AuScSe2 (P3m1); PBEsol+U; min. optical phonon freq. at Γ (imag. as negative) 29.57 1/cm
Zr2Co3NiSi4 (P-4m2); PBEsol; min. optical phonon freq. at Γ (imag. as negative) 121.9 1/cm
MnFe8Pt2Pd (Amm2); MACE-MPA-0 (machine-learned potential) (remark: not the ground state); min. optical phonon freq. at Γ (imag. as negative) 57.01 1/cm
Ca2TeF2 (P-3m1); SevenNet-l3i5 (machine-learned potential); min. optical phonon freq. at Γ (imag. as negative) 104.1 1/cm
La2CdZnP2O2 (P-4m2); MACE-MPA-0 (machine-learned potential); min. optical phonon freq. at Γ (imag. as negative) 57.28 1/cm
HgBr2 (Cmc21), at 4.5 GPa; rev-vdW-DF2; min. optical phonon freq. at Γ (imag. as negative) 28.82 1/cm
PtNi4Al5 (P4/m); SevenNet-l3i5 (machine-learned potential); min. optical phonon freq. at Γ (imag. as negative) 71.20 1/cm
Cs2NaBi (P63/mmc); BEEF-vdW (remark: doubtful: the result may have an error that comes from the set-up or the analysis); min. optical phonon freq. at Γ (imag. as negative) -71.57 1/cm
NbTaInC (P-3m1); SevenNet-l3i5 (machine-learned potential); min. optical phonon freq. at Γ (imag. as negative) 42.08 1/cm
In4GaPSb4 (R3m); PET-OMat-S (machine-learned potential); min. optical phonon freq. at Γ (imag. as negative) 23.88 1/cm
Y2ScRu9 (R-3m); SevenNet-0 (machine-learned potential); min. optical phonon freq. at Γ (imag. as negative) 37.68 1/cm
naphthalene (C10H8); rVV10; min. optical phonon freq. at Γ (imag. as negative) 58.97 1/cm